Simulation summary

heavily Sb-doped α-Ga2O3 (R-3c), [Sb] = 6.5×10²⁰ cm⁻³ (1.56% of Ga sites), periodic neutral impurities, r2SCAN lattice of the undoped host, spin-orbit coupling neglected / LAK on r²SCAN geometries (remark: not checked against measurements) / computed mean Sb s-like gap-state energy above the VB edge: 2.69 eV / computed onset of the Sb s impurity band in the band gap, measured from the valence band top: 2.61 eV / computed top of the Sb s level in the gap above the valence band edge: 2.70 eV / Sb s defect-level occupancy in the gap: 100 % / fraction of the Sb s level in the band gap residing on Sb: 36 %